Ta₂C(011̄1) (P3̄m1)/AlSb(110) (F4̄3m) interface; r2SCAN+rVV10; shortest interfacial contact distance 2.02 Å; interface dipole (ID) 0.163 eV
MoP₂(010) (Cmc2₁)/CaS(100) (Fm3̄m) interface; r2SCAN+rVV10; shortest interfacial contact distance 2.20 Å; interface dipole (ID) 1.27 eV
Re(0001) on Ga-ended Ti2GaC(0001) (211 MAX structure); r2SCAN+rVV10; interface separation energy 4.03 J/m2; W_ad (capped at 2γ_metal) 4.03 J/m2; Young–Dupré contact angle 75.0 deg; interlayer distance at the interface 2.18 Å
Al₂O₃(0001) (R3̄c)/AlAs(111)A (F4̄3m) heterojunction; r2SCAN+rVV10 with HSE06 band edges; valence-band offset (film minus the substrate) -3.50 eV; conduction-band offset (film minus the substrate) 2.72 eV
TiRu(100) (Pm3̄m)/AlN(101̄0) (P6₃mc) interface, fit 2; r2SCAN+rVV10; shortest interfacial contact distance 2.12 Å; interface dipole (ID) -0.389 eV
KDyS₂(0001) (R3̄m)/BaMg₂Bi₂(0001) (P3̄m1) interface; r2SCAN+rVV10; work of separation per unit area 0.224 J/m2; shortest interfacial contact distance 3.42 Å; interface dipole (ID) -1.12 eV
CuSn on amorphous HfO2; r2SCAN with HSE06 band edges (remark: a learned potential made the glass; doubtful); hole injection barrier 3.56 eV
I4/mmm La2BiO2(101) on R-3m Cs2O(0001); r2SCAN+rVV10 (remark: this method failed a lab check: work of separation); work of separation per unit area 0.586 J/m2